First-principles data

Crystal & Space group & Theory & Result & lab value \\
\hline
CdZnO2 & Pmc21 & PBE & unit-cell parameter a 3.429 Å; lattice constant b 6.051 Å; unit-cell parameter c 5.561 Å; density 6.038 g/cm^3; ⟨d$_{NN}$⟩ 2.051 Å; shortest O–neighbor distance in the first coordination shell 1.987 Å & - \\
rock-salt titanium nitride & Fm$\bar{3}$m, No. 225 & PBEsol & unit-cell parameter a 4.206 Å; density 5.522 g/cm^3; ⟨d$_{NN}$⟩ 2.103 Å; shortest N–neighbor distance in the first coordination shell 2.103 Å; maximum first-shell bond length around nitrogen 2.103 Å & a = 4.24 Å, density = 5.29 g/cm³ \\